Simulation summary

When an O atom (bonded to 1 In, 1 Ga and 1 Zn; 2.52 Å from the defect) at interstitial H (charge +1; as a hydroxyl; nearest metals Ga at 2.4 Å, Zn at 2.5 Å, Zn at 2.7 Å, Zn at 2.8 Å and Ga at 2.9 Å) in amorphous InGaZnO4 is calculated with LAK on r2SCAN geometries (remark: such values missed their lab check; a learned potential made the glass; includes a lasting rearrangement of the glass), the electric quadrupole coupling constant C_Q of the O-17 nucleus is 5.04 MHz.